{"formula": "Ga2BAs3", "sg": "I-4m2, no. 119", "case": "neutral arsenic-on-boron antisite (AsB), 54-atom host supercell, chemical potentials taken from the elemental phases", "xc": "HSE06", "remark": "doubtful: it includes the strain energy of another functional's geometry", "energy of formation [eV]": 0.45}
{"formula": "intermetallic Mg3Y3Cu2Ga", "sg": "P31m, no. 157", "case": "neutral missing copper atom (VCu), 27-atom host supercell, chemical potentials taken from the elemental phases", "xc": "PBEsol", "energy of formation [eV]": 1.15}